C15H16N2O5S [P-1] by r2SCAN+rVV10 → VB1–VB2 splitting 0.00 eV
Cs3Tl3PbCl8 [R-3m] by r2SCAN+rVV10 → VB1–VB2 splitting 0.00 eV
B2O3 [P212121] by r2SCAN → VB1–VB2 splitting 0.00 eV
LaNdCu2O4 [P-3m1] by r2SCAN → VB1–VB2 splitting 0.00 eV
SnGeO4 [I41md] by r2SCAN → VB1–VB2 splitting 0.63 eV
Sr2TeCl2 [P-3m1] by r2SCAN+rVV10 → VB1–VB2 splitting 0.00 eV
C14H17F2NO4 [P-1] by r2SCAN+rVV10 → VB1–VB2 splitting 0.00 eV
BaCaMgBr6 [P-31c] by r2SCAN+rVV10 → VB1–VB2 splitting 0.00 eV
MgCdGe2P4 [I-4] by r2SCAN → VB1–VB2 splitting 0.11 eV
K2Tl2SnO6 [C2/m] by r2SCAN → VB1–VB2 splitting 0.05 eV
Ca3PbSe4 [Cmmm] by r2SCAN+rVV10 → VB1–VB2 splitting 0.54 eV
BaLaBr5 [C2/c] by r2SCAN+rVV10 → VB1–VB2 splitting 0.25 eV
Ba3Lu2O5F2 [I4/mmm] by r2SCAN → VB1–VB2 splitting 0.00 eV
AuSbCl6 [P-1] by r2SCAN+rVV10 → VB1–VB2 splitting 0.56 eV
C15H16INO3 [P21] by r2SCAN+rVV10 → VB1–VB2 splitting 0.00 eV
K2CaMgH6 [Fm-3m] by r2SCAN → VB1–VB2 splitting 0.00 eV
Cs2LiSbCl6 [Fm-3m] by r2SCAN+rVV10 → VB1–VB2 splitting 1.16 eV
LiPbP [R-3m] by r2SCAN+rVV10 → VB1–VB2 splitting 1.24 eV
BaCdZn2F8 [P-1] by r2SCAN → VB1–VB2 splitting 0.01 eV
SrCaAl4O8 [Imm2] by r2SCAN → VB1–VB2 splitting 0.03 eV
C10H8BrNO2 [P-1] by r2SCAN+rVV10 → VB1–VB2 splitting 0.31 eV
KPrO2 [R-3m] by r2SCAN → VB1–VB2 splitting 0.00 eV
Ba3Sc2O5Se [P4/mmm] by r2SCAN → VB1–VB2 splitting 0.00 eV
YZnPS [R-3m] by r2SCAN+rVV10 → VB1–VB2 splitting 0.00 eV